Within r2SCAN+rVV10//rev-vdW-DF2, bromine loss from adsorbed SiBrI2 (SiBrI2* → SiI2* + Br*) on the Si/Ti-terminated C54-TiSi2(131) slab with bulk axes a < b < c (remark: not checked against measurements) is found to have a reaction energy (each species adsorbed separately) of -0.48 eV.